HSE06 run on C4 I5 K2 Pt2 Rb7 (P2₁/m) finished: calculated direct band gap = 1.63 eV
HSE06 run on Ge3 K2 Li1 Rb1 Si1 (Pnma) finished: calculated direct band gap = 2.08 eV, bandgap calculated with spin–orbit coupling (SOC) = 1.91 eV
HSE06 run on ordered Mg₀.₅Hg₀.₅Se (I4̄2d) finished: calculated direct band gap = 1.69 eV
HSE06 run on Tc2ZnSi3 (C2/c) finished: calculated direct band gap = 0.90 eV
r²SCAN+rVV10 run on Sb3 Te7 (C2) finished: calculated direct band gap = 0.34 eV
r²SCAN+D4 run on Bi2PoTeSe (P2/m) finished: calculated direct band gap = 0.38 eV
HSE06+D3 run on F7 Fe1 Re1 (C2/c) finished: calculated direct band gap = 0.97 eV, density = 4.36 g/cm3
r²SCAN+rVV10 run on BaCl2 (P-62m) finished: calculated direct band gap = 5.00 eV
HSE06 run on Cd1 Cs2 I6 Sr1 (P3̄m1) finished: calculated direct band gap = 3.25 eV
HSE06 run on CaSeO4 (Cmcm) finished: calculated direct band gap = 5.91 eV, bandgap calculated with spin–orbit coupling (SOC) = 5.91 eV
HSE06 run on Al1 P1 S4 (P4̄2c) finished: calculated direct band gap = 4.11 eV
HSE06 run on PtSiO4 (I41md) finished: calculated direct band gap = 3.19 eV, density = 8.59 g/cm3, formation energy ΔEcp relative to the most competing phases = 133 meV/atom
r2SCAN run on C1 O4 Tl4 (P1̄) finished: calculated direct band gap = 0.76 eV
r2SCAN run on O7 S1 Sr1 Ta1 (Aea2) finished: calculated direct band gap = 3.72 eV
HSEsol run on Ag1 As1 Ba1 (P6̄m2) finished: calculated direct band gap = 1.03 eV, bandgap calculated with spin–orbit coupling (SOC) = 0.24 eV, density = 6.57 g/cm3, formation energy ΔEcp relative to the most competing phases = 26 meV/atom
HSE06 run on Cl2 Mn2 Te1 (I4̄m2) finished: calculated direct band gap = 3.51 eV
HSE06 run on Al1 B1 O3 (P3̄m1) finished: calculated direct band gap = 7.34 eV
HSE06 run on Cs2 H6 Pt1 (Fm3̄m) finished: calculated direct band gap = 4.89 eV
HSE06 run on Cl1 F4 K1 Rb2 Se1 Zr1 (P4mm) finished: calculated direct band gap = 4.88 eV, bandgap calculated with spin–orbit coupling (SOC) = 4.74 eV
HSE06 run on La3 Mn1 O3 P1 Te1 (P4/nmm) finished: calculated direct band gap = 1.93 eV, density = 6.06 g/cm3, formation energy ΔEcp relative to the most competing phases = 0 meV/atom
r²SCAN+U+rVV10 run on Bi2 Co1 Cu1 O6 (P2₁/c) finished: calculated direct band gap = 0.81 eV
HSE06 run on Mn2 O6 Ti1 W1 (P1) finished: calculated direct band gap = 1.83 eV, density = 6.50 g/cm3, formation energy ΔEcp relative to the most competing phases = 102 meV/atom
HSE06 run on ScIrO4 (I41md) finished: calculated direct band gap = 1.34 eV
r2SCAN run on CaCl2-type PtO₂, spin polarization neglected finished: calculated direct band gap = 1.09 eV
HSE06 run on K4(CN)2S (Pbam) finished: calculated direct band gap = 3.77 eV
r²SCAN+rVV10 run on Fe2 S7 Zr1 (Pmn2₁) finished: calculated direct band gap = 0.13 eV
HSE06 run on Ba1 Ir1 O4 (P1̄) finished: calculated direct band gap = 1.80 eV
HSE06 run on Hf3 O8 V2 (P2/c) finished: calculated direct band gap = 2.75 eV, density = 8.28 g/cm3, formation energy ΔEcp relative to the most competing phases = 59 meV/atom
r2SCAN run on tetragonal perovskite BaTiO₃ finished: calculated direct band gap = 2.70 eV [experimental value: smallest direct gap = 3.05 eV (298 K, optical absorption)]
r²SCAN+rVV10 run on Ga5As4P (I-4) finished: calculated direct band gap = 1.30 eV [experimental value: GaP0.2As0.8 (alloy, F-43m): band gap = 1.65 eV (300 K, direct, electroreflectance)]
HSE06 run on Na1 O3 Ru1 (Pnma) finished: calculated direct band gap = 1.44 eV, density = 5.41 g/cm3, formation energy ΔEcp relative to the most competing phases = 61 meV/atom
HSE06 run on Al3 Bi1 Te3 (R3̄m) finished: calculated direct band gap = 1.48 eV